Relaxed structures from a DFT study of SiH4 adsorbed on Si-terminated tetragonal MoSi2(112) precovered with 4.8 Cl per nm²

They can include metastable forms and reference structures, such as a clean host or a free molecule. Learned potentials proposed many of the starting structures, and made any amorphous part.

A slab (Cl6H4Mo24Si61), relaxed in rev-vdW-DF2 with the first 48 atoms held:
95
Lattice="12.8556 0 0 -3.222 9.6417 0 0 0 25" pbc="T T F"
Si 3.178 3.18 6
Si 9.606 3.18 6
Si -0.039 6.394 6
Si 6.389 6.394 6
Si 3.172 9.608 6
Si 9.6 9.608 6
Si 5.609 2.397 6.673
Si 12.036 2.397 6.673
Si 2.392 5.611 6.673
Si 8.82 5.611 6.673
Si -0.825 8.825 6.673
Si 5.603 8.825 6.673
Mo 1.581 1.583 7.321
Mo 8.009 1.583 7.321
Mo 4.793 4.797 7.321
Mo 11.22 4.797 7.321
Mo 1.576 8.011 7.321
Mo 8.004 8.011 7.321
Si 3.982 0.769 7.968
Si 10.41 0.769 7.968
Si 0.765 3.983 7.968
Si 7.193 3.983 7.968
Si 3.977 7.197 7.968
Si 10.404 7.197 7.968
Si 3.196 3.199 8.641
Si 9.624 3.199 8.641
Si -0.02 6.413 8.641
Si 6.407 6.413 8.641
Si 3.191 9.627 8.641
Si 9.619 9.627 8.641
Mo 5.597 2.385 9.289
Mo 12.024 2.385 9.289
Mo 2.38 5.599 9.289
Mo 8.808 5.599 9.289
Mo -0.836 8.813 9.289
Mo 5.591 8.813 9.289
Si 1.57 1.571 9.937
Si 7.997 1.571 9.937
Si 4.781 4.785 9.937
Si 11.209 4.785 9.937
Si 1.564 7.999 9.937
Si 7.992 7.999 9.937
Si 4 0.787 10.609
Si 10.428 0.787 10.609
Si 0.784 4.001 10.609
Si 7.212 4.001 10.609
Si 3.995 7.215 10.609
Si 10.423 7.215 10.609
Mo 3.195 3.198 11.245
Mo 9.624 3.2 11.248
Mo 6.407 6.413 11.245
Mo 9.619 9.626 11.246
Mo -0.02 6.414 11.25
Mo 3.191 9.626 11.257
Si 5.617 2.4 11.86
Si 12.043 2.404 11.859
Si 2.398 5.619 11.862
Si 8.826 5.618 11.859
Si -0.817 8.831 11.862
Si 5.606 8.833 11.86
Si 1.572 1.575 12.766
Si 8.001 1.575 12.783
Si 4.782 4.788 12.767
Si 11.214 4.792 12.771
Si 1.574 8.01 12.777
Si 7.994 8.002 12.771
Mo 4.009 0.8 13.135
Mo 10.441 0.798 13.126
Mo 0.794 4.01 13.129
Mo 7.222 4.014 13.127
Mo 4.008 7.222 13.136
Mo 10.432 7.226 13.13
Si 3.157 3.169 13.834
Si 9.594 3.168 13.839
Si -0.05 6.385 13.844
Si 6.38 6.374 13.836
Si 9.585 9.597 13.837
Si 3.161 9.597 13.871
Si -0.768 2.443 14.466
Si 5.616 2.494 14.46
Si 2.446 5.647 14.469
Si 8.87 5.658 14.467
Si 5.696 8.837 14.459
Si -0.803 8.894 14.469
Cl 5.584 2.642 16.543
Cl 5.849 8.809 16.542
Cl -0.763 2.439 16.553
Cl 2.44 5.57 16.555
Cl 8.863 5.661 16.554
Cl -0.867 8.887 16.555
H 2.603 9.033 16.699
Si 2.713 9.122 18.191
H 6.934 0.521 18.554
H 3.146 7.802 18.726
H 1.383 9.485 18.753

A slab (Cl6H4Mo24Si61), relaxed in rev-vdW-DF2 with the first 48 atoms held:
95
Lattice="12.8556 0 0 -3.222 9.6417 0 0 0 25" pbc="T T F"
Si 3.178 3.18 6
Si 9.606 3.18 6
Si -0.039 6.394 6
Si 6.389 6.394 6
Si 3.172 9.608 6
Si 9.6 9.608 6
Si 5.609 2.397 6.673
Si 12.036 2.397 6.673
Si 2.392 5.611 6.673
Si 8.82 5.611 6.673
Si -0.825 8.825 6.673
Si 5.603 8.825 6.673
Mo 1.581 1.583 7.321
Mo 8.009 1.583 7.321
Mo 4.793 4.797 7.321
Mo 11.22 4.797 7.321
Mo 1.576 8.011 7.321
Mo 8.004 8.011 7.321
Si 3.982 0.769 7.968
Si 10.41 0.769 7.968
Si 0.765 3.983 7.968
Si 7.193 3.983 7.968
Si 3.977 7.197 7.968
Si 10.404 7.197 7.968
Si 3.196 3.199 8.641
Si 9.624 3.199 8.641
Si -0.02 6.413 8.641
Si 6.407 6.413 8.641
Si 3.191 9.627 8.641
Si 9.619 9.627 8.641
Mo 5.597 2.385 9.289
Mo 12.024 2.385 9.289
Mo 2.38 5.599 9.289
Mo 8.808 5.599 9.289
Mo -0.836 8.813 9.289
Mo 5.591 8.813 9.289
Si 1.57 1.571 9.937
Si 7.997 1.571 9.937
Si 4.781 4.785 9.937
Si 11.209 4.785 9.937
Si 1.564 7.999 9.937
Si 7.992 7.999 9.937
Si 4 0.787 10.609
Si 10.428 0.787 10.609
Si 0.784 4.001 10.609
Si 7.212 4.001 10.609
Si 3.995 7.215 10.609
Si 10.423 7.215 10.609
Mo 3.196 3.198 11.245
Mo 9.624 3.199 11.248
Mo -0.02 6.414 11.25
Mo 6.407 6.413 11.245
Mo 9.619 9.626 11.246
Mo 3.191 9.626 11.257
Si 5.617 2.4 11.86
Si 12.042 2.404 11.859
Si 2.398 5.619 11.862
Si 8.826 5.619 11.859
Si -0.817 8.831 11.862
Si 5.607 8.833 11.861
Si 1.573 1.575 12.766
Si 8.001 1.575 12.782
Si 4.783 4.788 12.767
Si 11.214 4.792 12.771
Si 1.574 8.009 12.778
Si 7.995 8.002 12.772
Mo 4.009 0.8 13.136
Mo 10.441 0.798 13.127
Mo 0.794 4.01 13.129
Mo 7.222 4.014 13.127
Mo 4.008 7.223 13.136
Mo 10.433 7.226 13.13
Si 3.158 3.168 13.834
Si 9.594 3.168 13.839
Si -0.049 6.384 13.844
Si 6.38 6.374 13.837
Si 9.586 9.597 13.837
Si 3.162 9.597 13.872
Si -0.767 2.442 14.466
Si 5.622 2.49 14.459
Si 2.449 5.645 14.469
Si 8.872 5.657 14.467
Si 5.693 8.839 14.46
Si -0.8 8.89 14.469
Cl 5.592 2.648 16.542
Cl 5.842 8.807 16.543
Cl -0.765 2.441 16.553
Cl 2.442 5.573 16.555
Cl 8.865 5.661 16.554
Cl -0.87 8.88 16.555
H 2.589 9.04 16.702
Si 2.685 9.147 18.193
H 6.95 0.505 18.553
H 1.368 9.581 18.737
H 3.05 7.817 18.754

A slab (Cl6H4Mo24Si61), relaxed in rev-vdW-DF2 with the first 48 atoms held:
95
Lattice="12.8556 0 0 -3.222 9.6417 0 0 0 25" pbc="T T F"
Si 3.178 3.18 6
Si 9.606 3.18 6
Si -0.039 6.394 6
Si 6.389 6.394 6
Si 3.172 9.608 6
Si 9.6 9.608 6
Si 5.609 2.397 6.673
Si 12.036 2.397 6.673
Si 2.392 5.611 6.673
Si 8.82 5.611 6.673
Si -0.825 8.825 6.673
Si 5.603 8.825 6.673
Mo 1.581 1.583 7.321
Mo 8.009 1.583 7.321
Mo 4.793 4.797 7.321
Mo 11.22 4.797 7.321
Mo 1.576 8.011 7.321
Mo 8.004 8.011 7.321
Si 3.982 0.769 7.968
Si 10.41 0.769 7.968
Si 0.765 3.983 7.968
Si 7.193 3.983 7.968
Si 3.977 7.197 7.968
Si 10.404 7.197 7.968
Si 3.196 3.199 8.641
Si 9.624 3.199 8.641
Si -0.02 6.413 8.641
Si 6.407 6.413 8.641
Si 3.191 9.627 8.641
Si 9.619 9.627 8.641
Mo 5.597 2.385 9.289
Mo 12.024 2.385 9.289
Mo 2.38 5.599 9.289
Mo 8.808 5.599 9.289
Mo -0.836 8.813 9.289
Mo 5.591 8.813 9.289
Si 1.57 1.571 9.937
Si 7.997 1.571 9.937
Si 4.781 4.785 9.937
Si 11.209 4.785 9.937
Si 1.564 7.999 9.937
Si 7.992 7.999 9.937
Si 4 0.787 10.609
Si 10.428 0.787 10.609
Si 0.784 4.001 10.609
Si 7.212 4.001 10.609
Si 3.995 7.215 10.609
Si 10.423 7.215 10.609
Mo 6.395 6.405 11.248
Mo 9.625 9.619 11.249
Mo 3.192 3.193 11.252
Mo 9.614 3.197 11.272
Mo -0.026 6.411 11.255
Mo 3.194 9.617 11.255
Si 2.397 5.62 11.825
Si 5.612 2.385 11.867
Si 12.039 2.416 11.851
Si -0.83 8.824 11.861
Si 5.607 8.835 11.854
Si 8.823 5.596 12.002
Si 1.591 1.576 12.735
Si 4.791 4.783 12.719
Si 11.232 4.816 12.709
Si 1.576 8.013 12.74
Si 8.012 7.992 12.725
Si 8.026 1.57 12.776
Mo 4.01 0.788 13.122
Mo 10.447 0.782 13.122
Mo 0.802 4.004 13.134
Mo 7.179 3.995 13.168
Mo 4.004 7.225 13.15
Mo -2.38 7.266 13.178
Si 3.196 3.129 13.842
Si 9.751 3.11 13.842
Si -0.007 6.363 13.834
Si 6.393 6.376 13.825
Si 3.185 9.583 13.842
Si 9.614 9.586 13.809
Si 2.517 5.552 14.276
Si 5.812 8.724 14.45
Si -0.565 2.265 14.459
Si 5.689 2.36 14.481
Si -0.629 8.793 14.457
Si 8.414 4.674 15.132
Cl 9.648 6.447 15.454
H 2.478 5.151 16.446
Cl 5.86 8.85 16.546
Cl 5.456 2.22 16.569
Cl -0.607 2.34 16.555
Cl -0.69 8.784 16.556
H 4.822 5.621 16.811
Cl 8.27 4.148 17.119
Si 3.467 5.811 17.397
H 3.092 7.247 17.467
H 3.339 5.131 18.716

A slab (Cl6H4Mo24Si61), relaxed in rev-vdW-DF2 with the first 48 atoms held:
95
Lattice="12.8556 0 0 -3.222 9.6417 0 0 0 25" pbc="T T F"
Si 3.178 3.18 6
Si 9.606 3.18 6
Si -0.039 6.394 6
Si 6.389 6.394 6
Si 3.172 9.608 6
Si 9.6 9.608 6
Si 5.609 2.397 6.673
Si 12.036 2.397 6.673
Si 2.392 5.611 6.673
Si 8.82 5.611 6.673
Si -0.825 8.825 6.673
Si 5.603 8.825 6.673
Mo 1.581 1.583 7.321
Mo 8.009 1.583 7.321
Mo 4.793 4.797 7.321
Mo 11.22 4.797 7.321
Mo 1.576 8.011 7.321
Mo 8.004 8.011 7.321
Si 3.982 0.769 7.968
Si 10.41 0.769 7.968
Si 0.765 3.983 7.968
Si 7.193 3.983 7.968
Si 3.977 7.197 7.968
Si 10.404 7.197 7.968
Si 3.196 3.199 8.641
Si 9.624 3.199 8.641
Si -0.02 6.413 8.641
Si 6.407 6.413 8.641
Si 3.191 9.627 8.641
Si 9.619 9.627 8.641
Mo 5.597 2.385 9.289
Mo 12.024 2.385 9.289
Mo 2.38 5.599 9.289
Mo 8.808 5.599 9.289
Mo -0.836 8.813 9.289
Mo 5.591 8.813 9.289
Si 1.57 1.571 9.937
Si 7.997 1.571 9.937
Si 4.781 4.785 9.937
Si 11.209 4.785 9.937
Si 1.564 7.999 9.937
Si 7.992 7.999 9.937
Si 4 0.787 10.609
Si 10.428 0.787 10.609
Si 0.784 4.001 10.609
Si 7.212 4.001 10.609
Si 3.995 7.215 10.609
Si 10.423 7.215 10.609
Mo 6.395 6.405 11.248
Mo 9.625 9.619 11.249
Mo 3.192 3.193 11.251
Mo 9.614 3.196 11.272
Mo -0.026 6.411 11.255
Mo 3.194 9.617 11.254
Si 2.397 5.62 11.826
Si 5.613 2.385 11.867
Si 12.039 2.416 11.851
Si -0.83 8.824 11.861
Si 5.607 8.835 11.854
Si 8.823 5.596 12.002
Si 1.591 1.576 12.735
Si 4.792 4.783 12.719
Si 11.232 4.816 12.709
Si 1.576 8.012 12.74
Si 8.012 7.992 12.725
Si 8.026 1.57 12.776
Mo 4.01 0.788 13.122
Mo 10.447 0.782 13.122
Mo 0.803 4.004 13.134
Mo 7.179 3.995 13.168
Mo 4.004 7.225 13.151
Mo -2.381 7.266 13.178
Si 3.197 3.128 13.841
Si 9.752 3.11 13.842
Si -0.007 6.363 13.834
Si 6.394 6.376 13.825
Si 3.185 9.582 13.841
Si 9.615 9.585 13.809
Si 2.522 5.55 14.278
Si -0.565 2.265 14.459
Si 5.692 2.357 14.482
Si 5.812 8.724 14.45
Si -0.627 8.791 14.457
Si 8.414 4.673 15.132
Cl 9.648 6.446 15.454
H 2.523 5.116 16.463
Cl 5.856 8.849 16.546
Cl 5.461 2.211 16.569
Cl -0.607 2.34 16.555
Cl -0.689 8.783 16.556
H 4.871 5.587 16.809
Cl 8.272 4.145 17.119
Si 3.524 5.743 17.422
H 3.146 7.175 17.557
H 3.421 5.015 18.716

A slab (Cl6H4Mo24Si61), relaxed in rev-vdW-DF2 with the first 48 atoms held:
95
Lattice="12.8556 0 0 -3.222 9.6417 0 0 0 25" pbc="T T F"
Si 3.178 3.18 6
Si 9.606 3.18 6
Si -0.039 6.394 6
Si 6.389 6.394 6
Si 3.172 9.608 6
Si 9.6 9.608 6
Si 5.609 2.397 6.673
Si 12.036 2.397 6.673
Si 2.392 5.611 6.673
Si 8.82 5.611 6.673
Si -0.825 8.825 6.673
Si 5.603 8.825 6.673
Mo 1.581 1.583 7.321
Mo 8.009 1.583 7.321
Mo 4.793 4.797 7.321
Mo 11.22 4.797 7.321
Mo 1.576 8.011 7.321
Mo 8.004 8.011 7.321
Si 3.982 0.769 7.968
Si 10.41 0.769 7.968
Si 0.765 3.983 7.968
Si 7.193 3.983 7.968
Si 3.977 7.197 7.968
Si 10.404 7.197 7.968
Si 3.196 3.199 8.641
Si 9.624 3.199 8.641
Si -0.02 6.413 8.641
Si 6.407 6.413 8.641
Si 3.191 9.627 8.641
Si 9.619 9.627 8.641
Mo 5.597 2.385 9.289
Mo 12.024 2.385 9.289
Mo 2.38 5.599 9.289
Mo 8.808 5.599 9.289
Mo -0.836 8.813 9.289
Mo 5.591 8.813 9.289
Si 1.57 1.571 9.937
Si 7.997 1.571 9.937
Si 4.781 4.785 9.937
Si 11.209 4.785 9.937
Si 1.564 7.999 9.937
Si 7.992 7.999 9.937
Si 4 0.787 10.609
Si 10.428 0.787 10.609
Si 0.784 4.001 10.609
Si 7.212 4.001 10.609
Si 3.995 7.215 10.609
Si 10.423 7.215 10.609
Mo 6.395 6.404 11.247
Mo 9.624 9.619 11.249
Mo 3.193 3.193 11.254
Mo 9.614 3.196 11.27
Mo -0.026 6.412 11.256
Mo 3.193 9.618 11.254
Si 2.397 5.619 11.828
Si 5.612 2.385 11.866
Si 12.038 2.415 11.852
Si -0.829 8.825 11.861
Si 5.608 8.834 11.855
Si 8.823 5.597 12.001
Si 1.591 1.577 12.735
Si 4.793 4.784 12.718
Si 11.232 4.817 12.708
Si 1.576 8.013 12.739
Si 8.011 7.992 12.726
Si 8.025 1.571 12.772
Mo 4.009 0.789 13.123
Mo 10.445 0.781 13.125
Mo 0.801 4.003 13.134
Mo 4.004 7.225 13.147
Mo 7.181 3.995 13.167
Mo -2.38 7.267 13.178
Si 3.192 3.134 13.845
Si 9.749 3.111 13.838
Si -0.007 6.364 13.835
Si 6.393 6.379 13.822
Si 3.185 9.583 13.839
Si 9.613 9.588 13.81
Si 2.511 5.565 14.288
Si -0.578 2.271 14.458
Si 5.695 2.358 14.479
Si 5.795 8.73 14.456
Si -0.637 8.801 14.457
Si 8.417 4.674 15.131
Cl 9.649 6.448 15.454
H 2.452 5.458 16.349
Cl 5.485 2.218 16.568
Cl -0.656 2.339 16.559
Cl -0.702 8.792 16.558
Cl 5.778 8.785 16.555
Cl 8.29 4.141 17.117
H 2.448 3.251 17.352
Si 2.389 4.698 17.679
H 1.105 5.08 18.325
H 3.568 5.145 18.467
